Sc5PtIn4 (P4/mmm) was studied in PET-OMat-S (machine-learned potential), where its shear modulus (Hill average) equals 38.88 GPa, its Young's modulus (Hill average) equals 99.08 GPa, its elastic constant C11 equals 115.4 GPa, its elastic constant C12 equals 52.91 GPa, its elastic constant C13 equals 57.79 GPa and its elastic constant C33 equals 92.44 GPa.